Task: estimate the r²SCAN result for H_i defect in amorphous In-Ga-Zn oxide, cation ratio In:Ga:Zn = 2:3:1 (q = -1, hydroxyl, r(O–Ga) = 1.83 Å, r(O–In) = 2.15 Å, r(H···O) = 1.41 Å for the next-nearest O) (remark: a learned potential made the glass; this method's wavenumbers just missed their lab check).
Answer: harmonic O–H bond-stretching wavenumber 2249 cm^-1, O–H bond distance 1.043 angstrom and net atomic charge of H from Bader analysis 0.65 e

Task: estimate the r2SCAN+rVV10 result for the reaction O-H* + O-ZnEt* → (O)2Zn* + C2H6 (later ligand exchange; following O-H* + ZnEt2 → O-ZnEt* + C2H6; the grafted Zn is bonded to one O and one OH of the surface) on hydroxylated wurtzite ZnO(0001), with 5.6 bridging OH per nm² (1.08 nm² cell) (remark: not checked against measurements; may be largely strain; the polar slab has an unscreened field).
Answer: reaction energy ΔEr to the isolated products 0.98 eV, ΔE(ads. products), pre-desorption reaction energy 0.69 eV and energy cost of desorbing the gaseous product from the surface 0.30 eV

Task: estimate the LAK + Boltzmann transport with a constant mean free path result for MnP-type MoAs (r²SCAN meta-GGA geometry, axes labelled c, a, b from longest to shortest) (remark: not checked against measurements).
Answer: relative resistivity change in a transverse magnetic field (orbital effect, averaged over three axes, B times mean free path of 100 T nm) 1.2 %, relative resistivity change in a transverse magnetic field (orbital effect, averaged over three axes, B times mean free path of 1000 T nm) 29 %, relative resistivity change from orbital motion in a longitudinal magnetic field, averaged over three axes at Bℓ = 100 T nm 0.59 % and relative resistivity change from orbital motion in a longitudinal magnetic field, averaged over three axes at Bℓ = 1000 T nm 8.9 %

Q: What does r2SCAN+rVV10 give for one He atom in fluorosilicate glass (SiOF) with 7 atomic percent fluorine (model composition Si₃₆F₈O₆₈) (bottleneck geometry for a single cell: centre to nearest atom of the empty glass 2.41 Å, ring composition 8 Si and 8 O, shortest guest–glass separation He···O 2.52 Å) (remark: the glass is a bond-switching model)?
A: The hopping distance for the barrier crossing is 3.6 angstrom, the maximum net displacement of a glass atom in the jump over the barrier is 0.0 angstrom, the single-hop migration barrier from the shallower site (coarser settings) is 0.07 eV and the diffusion barrier of that individual hop from its more stable site, with coarser settings is 0.10 eV.

Task: estimate the r²SCAN result for InAs (F-43m) with Mg replacing 3.7% of the In atoms (6.6×10²⁰ cm⁻³) (without spin-orbit coupling, r2SCAN+rVV10 cell size and shape kept as before doping, periodically spaced neutral dopants) (remark: not checked against measurements).
Answer: number of free holes per dopant atom 1

Q: What does PBEsol give for the fluorine interstitial in Ag (lowest-energy structure on the migration pathway) (remark: this method missed its lab check)?
A: The trace of the relaxation volume tensor is 16.9 Å^3.

Q: What does ωB97X-D3(BJ) give for gaseous RhI(CO)2⁺ (doublet, cation of: dicarbonyliodorhodium)?
A: The zero-point energy is 0.466 eV, the lowest harmonic vibrational wavenumber is 60 cm^-1 and the highest harmonic vibrational frequency is 2295 cm^-1.

Q: What does RPBE ΔSCF on r2SCAN+rVV10 geometries give for an N atom (bonded to 3 C, and to Ti of the surface) of intact adsorbed NMe3 on bare TiN(100) (coverage 0.86 per nm²) (remark: its lab check passed, but had no case like this; the hole is probably overscreened in this small cell)?
A: The N 1s binding energy (referenced to the Fermi level, calibrated to one measured line) is 401.37 eV and the XPS chemical shift of N 1s from the substrate component is 4.15 eV.

Task: estimate the ωB97X-D3(BJ) result for the gas-phase insertion IrH(CO)4 + SiH2 → Ir(SiH3)(CO)4.
Answer: charge on the iridium centre in the product by Hirshfeld partitioning -0.03 e and charge on the silicon centre in the product by Hirshfeld partitioning 0.16 e

Task: estimate the HSE06 on r2SCAN geometries result for an In atom (with a share of the trapped electrons; neighbours O at 2.17, 2.19, 2.23 and 2.28 Å; nearest metal Zn at 2.66 Å; 1.89 Å from the defect) at an O vacancy (charge 0; the missing O was bonded to 1 In, 1 Ga and 2 Zn; nearest metals Zn at 1.6 Å, In at 1.9 Å, Zn at 2.3 Å, Ga at 2.5 Å and Zn at 3.2 Å) in amorphous In-Ga-Zn oxide (In:Ga:Zn = 1:1:2) (remark: such values missed their lab check, which had only other elements; a learned potential made the glass; it may ionize in a larger cell; includes a lasting rearrangement of the glass).
Answer: ¹¹⁵In NQCC (C_Q) -242 MHz and η (EFG) 0.81

Q: What does r2SCAN+rVV10//rev-vdW-DF2 give for loss of one Br atom from adsorbed Al(CH₃)₂Br to the surface, forming Al(CH₃)₂* and Br*, on Al-terminated Al₃Ta(110) (remark: the same calculation in rev-vdW-DF2 missed its lab check; the top lies below the separated reactants or products)?
A: The barrier height from the adsorbed reactant to the transition state is 0.41 eV and the energy of the activated complex relative to the reactant in the gas phase is -1.32 eV.

Q: What does ωB97X-D3(BJ) give for gaseous GeMe3(NEtMe) (name: (ethylmethylamino)trimethylgermane)?
A: The shortest center-to-ligand Ge-C distance is 1.948 angstrom, the center-to-ligand d_max(Ge–C) is 1.958 angstrom, the R_Ge–N is 1.850 angstrom, the smallest angle subtended at germanium by two bonded carbon atoms is 109 degrees, the widest C–Ge–C angle is 111 degrees and the C-Ge-N bond angle (min.) is 107 degrees.

Q: What does scalar-relativistic r2SCAN give for a pair of neutral B and Pd atoms in vacuum (lowest-lying electronic state obtained)?
A: The energy gap between the two lowest electronic configurations found at 0.125 Å is 0.61 eV, the energy gap between the two lowest electronic configurations found at 0.15 Å is 0.55 eV, the energy gap between the two lowest electronic configurations found at 0.2 Å is 0.12 eV, the energy gap between the two lowest electronic configurations found at 0.25 Å is 0.56 eV, the energy gap between the two lowest electronic configurations found at 0.3 Å is 0.75 eV and the energy gap between the two lowest electronic configurations found at 0.6 Å is 0.90 eV.

Task: estimate the r2SCAN+rVV10 result for Fe(CO)5 adsorbed on bare Cu(111) (coverage 1.14 per nm², intact) (remark: at best metastable, as a reacted form is lower in r2SCAN+rVV10).
Answer: adsorbate charge state from Bader charge analysis (net charge, electron gain negative) -0.02 e and Φ(with adsorbate) − Φ(without adsorbate) -0.61 eV

Q: What does LDA give for rutile-type TiO₂ with 1 Zn and 2 Ta substituted on the Ti sublattice per 8-formula-unit cell (lowest arrangement found, stress-free, space group Immm, the ideal rutile cell's axes a ≤ b, single domain at 0 K and fixed strain) (remark: the same calculation in r2SCAN+rVV10 missed its lab check; functionals disagree on whether it's polar; undoped rutile TiO2 comes out much too soft)?
A: The c-axis relative permittivity between −1 and +1 MV/cm is 114, the field-induced polarization at 1 MV/cm along the c axis is 10.05 μC cm⁻² and the dielectric energy density at an applied field of 1 MV/cm in the c direction is 4.84 J/cm³.

Q: What does r2SCAN+rVV10 give for the reaction Si-N + HF → Si-F + H-N of one molecule with one Si-N bond in amorphous SiOCN with 11 at.% H (Si₄₀O₄₀N₁₈C₁₀H₁₄ model) (at one 1.73 Å bond picked for a low transition state, with the attacked Si bonded to 2 O, 1 N and 1 C, and the leaving N to 3 Si at angles of 107° and 135° to the bond, in the product) (remark: the glass is a bond-switching model; the attacked bond doesn't fully break)?
A: The Bader charge on the attacked Si atom is 3.12 e, the QTAIM charge of the leaving N atom is -2.00 e, the Bader charge q of the F from the incoming molecule is -0.86 e and the q_Bader(transferred H) is 0.46 e.

Q: What does r2SCAN+rVV10 give for adsorbed SiH₂Cl₂ on rutile TiO₂(110) after fluorination to 5.2 terminal plus 5.2 bridging F per nm² (associative (non-dissociative) adsorption at 0.87 nm⁻²) (remark: the surface is metastable, as it has a lower form; at best metastable, as a reacted form is lower in r2SCAN+rVV10)?
A: The slab deformation energy is 0.00 eV, the energy cost of distorting the adsorbate from its free geometry to its adsorbed geometry is 0.00 eV, the interaction energy (E_int) of the distorted fragments, adsorbate and surface is -0.34 eV, the non-local van der Waals contribution to the adsorption energy is -0.24 eV, the ΔZPE of adsorption is 0.01 eV and the highest harmonic ν̃ of the adsorbate is 2287 cm^-1.

Q: What does ωB97M-V//ωB97X-D3(BJ) give for gaseous RuOBr2 (name: dibromooxoruthenium) (remark: a ground state's spin is unsure)?
A: The cation relaxation energy (E_relaxed − E_neutral geometry) is -0.08 eV and the energy change on structural relaxation of the anion after vertical electron attachment is -0.28 eV.

Q: What does rev-vdW-DF2 give for the band of the Si-O stretch of OH bonded to Si (mixed with the motion of the slab's own bonds; the higher in wavenumber of 2 such; 2 modes per cell) at the reacting site after the step O-H* + Hf(NEtMe)4 → O-Hf(NEtMe)3* + HNEtMe on amorphous SiO2 with 4.1 OH per nm² (1.5 nm² cell) (remark: not checked against measurements; one small patch, and a learned potential made the glass; the product may have lower forms)?
A: The infrared intensity per cell for polarization perpendicular to the surface is 33 km/mol.

Task: estimate the r²SCAN result for the bcc Mo(110) / 15 atomic planes of O-terminated monoclinic MoO2(010) / bcc Mo(110) junction (listed from the bottom up, matched at 12:3:12 surface cells, strained by up to 2.8%, each crystal's close-packed rows turned from the last one's by 12° then 12°) (remark: this method missed its lab check; an idealized interface; a layer is distorted or partly rebuilt).
Answer: interfacial adhesion energy of the top Mo on MoO₂ 2.98 J m⁻²

Q: What does r2SCAN ΔSCF give for an N atom (bonded to 5 Ti at 1.98 to 2.44 Å; 2.7 Å from the defect's centre; in the electrode's outer plane) at interstitial O (1.9 Å into the amorphous ZrO2 from the electrode's outer plane) in a stack of TiN(001)/amorphous ZrO₂/TiN(001) with an excess of 5.2 O atoms nm⁻² (remark: atoms' shifts narrowly missed their lab check; one small model of the interface; includes a wider rearrangement of the stack)?
A: The N 1s binding energy relative to the Fermi level, calibrated to one measured line is 396.06 eV and the ΔEB(N 1s) relative to the electrode-interior average without the defect is -1.22 eV.

Q: What does HSE06 on r2SCAN geometries give for an O atom (bonded to 1 In and 2 Ga at 1.83 to 2.13 Å) in amorphous In-Ga oxide (In:Ga = 1:1) (defect-free, quenched sample 1) (remark: such values missed their lab check; a learned potential made the glass)?
A: The C_Q (e²qQ/h) of ¹⁷O is 4.56 MHz.

Q: What does r²SCAN give for a Ga atom (bonded to 4 O; 3.30 Å from the defect) at an O vacancy (charge 0; the missing O was bonded to 3 In and 1 Ga; nearest metals In at 1.8 Å, In at 2.0 Å, In at 2.2 Å, Ga at 2.4 Å and Ga at 3.3 Å) in amorphous InGaZnO4 (remark: not checked against measurements; a learned potential made the glass; with the core hole its sign may differ)?
A: The initial-state Ga 1s core-level binding energy shift relative to the Ga average in the defect-free film is -0.16 eV and the initial-state ΔBE(Ga 1s) vs. the same atom without the defect is 0.06 eV.

Q: What does r2SCAN+rVV10 with PBEsol's Born charges and ε∞ give for a perovskite cell of 4 SrTiO₃ units with 1 of its titanium atoms replaced by hafnium (film orientation: (001), biaxial strain: -3%, space group: P4, axes: pseudocubic with a ≤ b, single domain, temperature: 0 K, fixed strain) (remark: this method missed its lab check; for one orientation of the dopants; the cell is polar, so this may be a frozen ferroelectric's response; omits the quantum motion that keeps real SrTiO3 non-polar)?
A: The effective dielectric constant perpendicular to the film plane over a ±1 MV/cm field range is 39.4, the induced out-of-plane polarisation at a field of 1 MV/cm, in the stiffer sense is 3.27 μC cm⁻² and the dielectric energy storage density under 1 MV/cm perpendicular to the film for the stiffer field sign is 1.59 J/cm³.